formula, theory, remark, result
single Al atom adsorbed on the Rh(111) surface at a biaxial tensile strain of 3%, DFT-PBEsol, not checked against measurements, minimum activation energy for surface diffusion by hopping 0.247 eV
isolated Re adatom on Cu(100), r2SCAN+rVV10, this method missed its lab check on barriers; functionals disagree on its spin, minimum activation energy for surface diffusion by hopping 0.700 eV; adatom–substrate atom exchange barrier 0.674 eV
single Al atom adsorbed on the Ag(111) surface at a biaxial tensile strain of 3%, RPBE, not checked against measurements, minimum activation energy for surface diffusion by hopping 0.006 eV; adatom–substrate atom exchange barrier 0.223 eV
O on 1L 1T-PtS2 (one adsorbed atom), DFT-PBEsol, the same calculation in r2SCAN+rVV10 missed its lab check on barriers, minimum activation energy for surface diffusion by hopping 2.291 eV
one tungsten adatom on a 1×1 commensurate silver overlayer two atomic layers thick on Mo(110), r2SCAN+rVV10, "not checked against measurements; a lower route may have been missed; the adatom is metastable, as it's lower once it enters or rearranges the surface; it may sink or react before it hops; probably depends on the cell's size; the added element's arrangement is assumed", minimum activation energy for surface diffusion by hopping 0.316 eV; adatom migration barrier for hopping in the second most favourable direction 0.332 eV
single Mo adatom on N-covered Pt(111) (θ_N = 0.25 ML), DFT-PBEsol, "not checked against measurements; the adatom is metastable, as it's lower once it enters or rearranges the surface; it may sink or react before it hops; the added element's arrangement is assumed", minimum activation energy for surface diffusion by hopping 0.858 eV
single Fe adatom on uncoated InAs(110), r2SCAN+rVV10, "this method missed its lab check on barriers; the adatom is metastable, as it's lower once it enters or rearranges the surface; it may sink or react before it hops; it lies within the top layers, so is no ordinary adatom; functionals disagree on its spin", minimum activation energy for surface diffusion by hopping 0.286 eV; adatom migration barrier for hopping in the second most favourable direction 1.038 eV
single W adatom on uncoated TiC(100), rev-vdW-DF2, the same calculation in r2SCAN+rVV10 missed its lab check on barriers, minimum activation energy for surface diffusion by hopping 1.206 eV